DFT results

Within PBEsol+U, 3R-ScCuO2 ((11-20) in-plane biaxial strain of +1.5%) is found to have a strain energy Es of 5.242 meV per atom and a mean biaxial stress (tension positive) of 4.803 GPa.
Within r²SCAN, arsenopyrite-type FeAsTe (-3% strain applied along the [010] axis) is found to have a strain energy Es of 14.94 meV per atom and a uniaxial tensile stress (negative in compression) of -9.145 GPa.
MgZn2O3 (space group I-4m2) (+1% biaxial strain in the (001) plane) was studied in r²SCAN, where its strain energy Es equals 0.664 meV per atom and its mean biaxial stress (tension positive) equals 1.008 GPa.
hafnium oxide (HfO2) (space group Pca21, no. 29) (-1% strain applied along the [010] axis) was studied in vdW-DF, where its strain energy Es equals 1.132 meV per atom and its uniaxial tensile stress (negative in compression) equals -3.079 GPa.
Within r²SCAN+SOC, Ta2Co (space group I4/mcm) (+2% biaxial strain in the (110) plane, other dimensions held) is found to have a strain energy Es of 18.98 meV per atom and a mean biaxial stress (tension positive) of 9.364 GPa.
CdZn3Se3Te (space group P3m1, no. 156) (+1.5% strain along [11-20], no Poisson relaxation) was studied in WC, where its strain energy Es equals 1.382 meV per atom and its uniaxial tensile stress (negative in compression) equals 1.206 GPa.
Sr3SSe2 (space group P-3m1) (+1% uniaxial strain along [1-100], other dimensions held) was studied in LAK, where its strain energy Es equals 0.621 meV per atom and its uniaxial tensile stress (negative in compression) equals 0.873 GPa.
Within r²SCAN-L, InGaAsP (space group P-4m2, no. 115) (-1.5% strain applied along the [001] axis) is found to have a strain energy Es of 2.005 meV per atom and a uniaxial tensile stress (negative in compression) of -1.047 GPa.
Within PET-MAD-S 1.6+D3(BJ) (machine-learned potential), HfSSe (space group P3m1, no. 156) ((0001) in-plane biaxial strain of -3%) is found to have a strain energy Es of 20.38 meV per atom and a mean biaxial stress (tension positive) of -4.762 GPa.
Within GGA-PBEsol, Rb2SCl6 (space group Fm-3m) (+1% uniaxial strain along [111]) is found to have a strain energy Es of 0.140 meV per atom and a uniaxial tensile stress (negative in compression) of 0.231 GPa.
Within r²SCAN, wurtzite zinc oxide (space group P63mc, no. 186) ((10-10) in-plane biaxial strain of -1%) is found to have a strain energy Es of 1.381 meV per atom and a mean biaxial stress (tension positive) of -1.862 GPa.
Within r²SCAN, In3AlAs4 (space group R3m) (+0.8% uniaxial strain along [11-20]) is found to have a strain energy Es of 0.454 meV per atom and a uniaxial tensile stress (negative in compression) of 0.670 GPa.
RbNaS (space group P4/nmm, no. 129) (+1% strain applied along the [001] axis) was studied in GGA-PBEsol, where its strain energy Es equals 0.154 meV per atom and its uniaxial tensile stress (negative in compression) equals 0.243 GPa.
Within r²SCAN, fluorite ceria ((001) in-plane biaxial strain of -1.6%) is found to have a strain energy Es of 9.728 meV per atom and a mean biaxial stress (tension positive) of -6.809 GPa.
Within HSEsol, ZrFeRhGa (space group F-43m, no. 216) ((001) in-plane biaxial strain of +1.5%) is found to have a strain energy Es of 7.391 meV per atom and a mean biaxial stress (tension positive) of 5.506 GPa.
tantalum tetratelluride (TaTe4) (space group P4/mcc, no. 124) (+1.6% strain along [001], no Poisson relaxation) was studied in HISS+SOC, where its strain energy Es equals 2.311 meV per atom and its uniaxial tensile stress (negative in compression) equals 1.609 GPa.